crystal; space group; theory; result
L12 Fe3Pt; Pm-3m; r2SCAN; "interband ε2 (3 eV) 17; interband ε2 (5 eV) 6.2"
orthorhombic Sc3MoB7; Cmcm; r2SCAN; "interband ε2 (3 eV) 14; interband ε2 (5 eV) 8.8"
monoclinic AgIrBr6; C2/m; r2SCAN+rVV10; "interband ε2 (0.5 eV) 35; interband ε2 (0.75 eV) 5.9; interband ε2 (1 eV) 4.7; interband ε2 (1.25 eV) 4.1; interband ε2 (1.5 eV) 2.7; interband ε2 (2 eV) 1.2"
cubic LiLu2Ir; Fm-3m; r2SCAN; "interband ε2 (0.5 eV) 28; interband ε2 (0.75 eV) 24; interband ε2 (1 eV) 22; interband ε2 (1.25 eV) 16; interband ε2 (1.5 eV) 13; interband ε2 (2 eV) 8.6"
Zr8Sn2C3N3; P-3m1; r2SCAN; "interband ε2 (3 eV) 12; interband ε2 (5 eV) 8.2"
rhombohedral Sc4Rh2CuAg; R-3m; r2SCAN; "interband ε2 (0.5 eV) 90; interband ε2 (0.75 eV) 28; interband ε2 (1 eV) 15; interband ε2 (1.25 eV) 11; interband ε2 (1.5 eV) 8.3; interband ε2 (2 eV) 9.2"
cubic La6YTe8; Fm-3m; r2SCAN+rVV10; "interband ε2 (0.5 eV) 7.7; interband ε2 (0.75 eV) 5.9; interband ε2 (1 eV) 2.1; interband ε2 (1.25 eV) 1.6; interband ε2 (1.5 eV) 2.4; interband ε2 (2 eV) 2.7"
Pt7Ge2Sb; I4/mmm; r2SCAN; "interband ε2 (0.5 eV) 39; interband ε2 (0.75 eV) 41; interband ε2 (1 eV) 48; interband ε2 (1.25 eV) 57; interband ε2 (1.5 eV) 40; interband ε2 (2 eV) 22"